{"formula": "In2CuLiSe4", "sg": "I-42m", "case": "substitutional Ge impurity at the In site, 1-in-8 replacement", "xc": "vdW-DF2", "remark": "doubtful: it includes the strain energy of another functional's geometry", "substitution energy [eV]": 1.04}
{"formula": "BiPt2Y2", "sg": "P4/mbm", "case": "substitutional Hf impurity at the Y site, 1-in-12 replacement", "xc": "r2SCAN+SOC", "remark": "doubtful", "density of states within about 0.4 eV of the Fermi level [states/eV per atom]": 0.405}
{"formula": "AuAg2", "sg": "Immm", "case": "(100) surface, 5.7 Å film", "xc": "EAM (force field)", "surface energy [J/m2]": 1.13}
{"formula": "WC-type zirconium monotelluride", "case": "substitutional Ca impurity at the Zr site, 5.56% Ca-doped", "xc": "r2SCAN+SOC", "density of states within about 0.4 eV of the Fermi level [states/eV per atom]": 0.386}
{"formula": "geikielite (magnesium titanium trioxide)", "sg": "R-3", "case": "substitutional Sn impurity at the Ti site, 1-in-8 replacement", "xc": "hybrid DFT (HSE06)", "substitution energy [eV]": 5.18}
{"formula": "Sr4Pb4S4TeSe3", "sg": "R3m", "xc": "AM05", "remark": "doubtful: it includes the strain energy of another functional's geometry", "energy of formation [eV/atom]": -1.22}
{"formula": "Ru9Zn7Sb8", "sg": "Fm-3m", "case": "Ge substituting for Sb (4-fold site), 1 in 8", "xc": "DFT-PBEsol", "density of states within about 0.4 eV of the Fermi level [states/eV per atom]": 0.701}
{"formula": "InLa4Cl5", "sg": "P-1", "case": "substitutional S impurity at the Cl site (site 2 of 3), 1-in-20 replacement", "xc": "DFT-PBEsol", "density of states within about 0.4 eV of the Fermi level [states/eV per atom]": 0.532}
{"formula": "ZnBeS2 (110) surface", "sg": "I-42d", "case": "3.6 Å thick film", "xc": "hybrid DFT (HSE06)", "theoretical band gap [eV]": 4.88}
{"formula": "Hf4C2SbAs", "sg": "P-6m2", "xc": "PET-MAD-S 1.6 (machine-learned potential)", "volume [Å³/atom]": 16.4}
{"formula": "W3V2CN4", "sg": "P3m1", "case": "neutral N monovacancy (site 3 of 4), 40-atom simulation cell, with respect to the elemental phases", "xc": "DFT (r2SCAN)", "defect formation energy [eV]": 0.23}
{"formula": "Rh5Si2Ge", "sg": "Pbam", "xc": "DFT (r2SCAN)", "density [g/cm³]": 9.794, "mean distance to the nearest neighbour [Å]": 2.382, "lattice constant a [Å]": 5.391, "lattice constant b [Å]": 10.45, "lattice constant c [Å]": 3.872, "mean distance from Si to its 6 nearest neighbours [Å]": 2.459}
{"formula": "ThFe2Ge2", "sg": "I4/mmm", "case": "neutral Th vacancy, 25-atom cell, from the pure elements", "xc": "hybrid DFT (HSE06)", "remark": "doubtful: it includes the strain energy of another functional's geometry", "defect formation energy [eV]": 5.96}
{"formula": "Ga3N2P", "sg": "R3", "xc": "hybrid DFT (HSE06)", "theoretical widest gap near the Fermi level [eV]": 1.068, "theoretical gap between filled and empty levels [eV]": 1.068}
{"formula": "ZrYGe (100) surface", "sg": "I4/mmm", "case": "8.2 Å thick film", "xc": "DFT (r2SCAN)", "mean distance to the nearest neighbour [Å]": 2.889, "distance between the film's outermost nuclei [Å]": 6.452, "shortest distance between two atoms [Å]": 2.842}
{"formula": "Zn3BaP3", "sg": "Pm-3n", "xc": "DFT (r2SCAN)", "lattice constant a [Å]": 6.693}
{"formula": "WTiO3 (001) surface", "sg": "C2/m", "case": "13.3 Å thick film", "xc": "DFT-PBEsol", "work function [eV]": 2.94}
{"formula": "Ca2HgBr6", "sg": "C2/m", "case": "sheet, 4 layers", "xc": "r2SCAN+D3(BJ)", "cleavage energy [J/m2]": 0.19}
{"formula": "Hg2CdTe3 (100) surface", "sg": "I-4m2", "case": "6.9 Å thick film", "xc": "DFT (r2SCAN)", "surface energy [J/m2]": 0.20}
{"formula": "LaInZnTeSe2", "sg": "Pm", "xc": "Hartree-Fock", "highest zone-centre vibration of the computed cell [cm⁻¹]": 208.1}
{"formula": "Ni2V3 (110) surface", "sg": "I4/mmm", "case": "7.0 Å thick film", "xc": "DFT (r2SCAN)", "mean distance to the nearest neighbour [Å]": 2.454, "distance between the film's outermost nuclei [Å]": 5.299, "shortest distance between two atoms [Å]": 2.431}
{"formula": "Zn4Pt3La2Mg", "sg": "C222", "case": "substitutional Ag impurity at the Zn site (site 1 of 3), 1-in-12 replacement", "xc": "optPBE-vdW", "remark": "doubtful: it includes the strain energy of another functional's geometry", "substitution energy [eV]": 0.48}
{"formula": "Ru6CaP4", "sg": "P-6m2", "case": "neutral Ru monovacancy (11-fold site), 33 atoms/cell", "xc": "DFT (r2SCAN)", "mean outward shift of the defect site's first shell of neighbours [Å]": -0.041, "largest shift of a host atom [Å]": 0.154}
{"formula": "V3W3Cr2", "case": "(010) film, about 8 Å thick ({110} on the underlying tetragonal axes)", "xc": "HSE12s", "density of states within about 0.2 eV of the Fermi level [states/eV per atom]": 0.592}